At the r2SCAN+rVV10//rev-vdW-DF2 level, the surface reaction H₂O₂(ads) + Cl(ads) → OOH(ads) + HCl(ads) on Ir(111) (remark: not checked against measurements) shows a reaction energy with each species adsorbed separately of 1.30 eV.
At the HSE06 hybrid DFT level, zinc- and vanadium-codoped wurtzite AlN, with 25% and 12.5% of cation sites occupied, respectively (unstressed single-domain crystal, disorder represented by a single Al₃₀Zn₁₂V₆N₄₈ quasirandom cell) (remark: not checked against measurements) shows a stress-form piezoelectric constant (e33) of 1.27 C m⁻², a stress-form piezoelectric constant (e31) of -0.39 C m⁻², a stress-form piezoelectric constant (e15) of -0.16 C m⁻² and an effective e31 of a clamped film of -0.85 C m⁻².
At the r2SCAN ΔSCF on r2SCAN+rVV10 geometries level, an I atom (in I2Si; bonded to Si, and to Si of the surface; one of 2 alike) of reacted SiI4 (split into I2Si (on Si) and 2 × I (on Si)) on bare Si(100) in the p(2×2) buckled-dimer reconstruction (surface coverage 0.85 nm⁻²) (remark: its lab check passed, but had no case like this; other products may be lower) shows a BE(I 3d5/2) relative to E_vac of the surface prior to adsorption (single-line experimental calibration) of 625.13 eV.
According to ωB97M-V//r2SCAN+rVV10, adsorbed Mo(C₆H₆)₂ on amorphous HfO₂ at an OH coverage of 6.7 groups per nm² (undissociated, 0.84 molecules/nm²) (remark: not checked against measurements; one small patch, and a learned potential made the glass) has an E_ads (negative for stable adsorption) of -1.28 eV.
At the rev-vdW-DF2//r2SCAN+rVV10 level, the reaction Ru(dmbd)(CO)3 → Ru(CO)3* + dmbd* (Ru(dmbd)(CO)3 = tricarbonyl(2,3-dimethylbutadiene)ruthenium) at a full inhibitor layer of butylphosphonic acid (bound by BuPO3H2 → PC4H10O3* + ½ H2; 5.6 per nm²) on bare TiN(100) surface (1.78 nm² surface unit cell) (remark: not checked against measurements; a structure isn't fully relaxed; a surface atom is drawn up, over an unknown barrier; from a constrained structure, not a true saddle; its electronic state is in doubt; the inhibitors move aside, over an unknown barrier) shows a ΔE‡ relative to the separated reactants of 9.51 eV, a barrier height measured from the adsorbed state of 9.90 eV and a ΔETS, inhibited minus uninhibited surface, each at its best site of 10.00 eV.
At the harmonic transition-state theory on rev-vdW-DF2 level, the reaction SiH3N(CH3)2* → N(CH3)2* + SiH3* on Si/Ti-terminated C54-TiSi2(131) (axes a < b < c) (remark: this method missed its lab check on barriers) shows a log₁₀ of the forward rate constant kf (s⁻¹) at 200 °C of 11.7, a log₁₀ of the forward rate constant kf (s⁻¹) at 300 °C of 11.9, a log₁₀ of the forward rate constant kf (s⁻¹) at 400 °C of 12.1, a log10 of the reverse rate coefficient in s⁻¹ per surface site at 300 °C, for unit coverages of the reacting species of 5.6 and a log10 of the reaction probability per gas-surface collision at 300 °C of 0.0.
At the r2SCAN meta-GGA level, an O atom (bonded to 1 In and 2 Ga at 1.81 to 2.05 Å) in low-density amorphous structure of InGaZnO₄ at 4.75 grams per cubic centimetre (non-defective cell, melt-quench realization 1) (remark: such values missed their lab check; a learned potential made the glass) shows a ¹⁷O quadrupolar coupling constant C_Q of 4.39 MHz and a quadrupolar asymmetry parameter ηQ of 0.60.
According to r2SCAN meta-GGA, polar orthorhombic (Pca21) ZrO₂ (0% biaxially strained (111) film, homogeneous polarization reversal along the T-phase path) (remark: the same calculation in r2SCAN+rVV10 missed its lab check; real films switch at far lower fields) has a forward intrinsic coercive field (maximum-slope estimate from the switching path) of 10.8 MV/cm and a backward-switching intrinsic Ec, from the steepest gradient of the energy–polarization path of 10.6 MV/cm.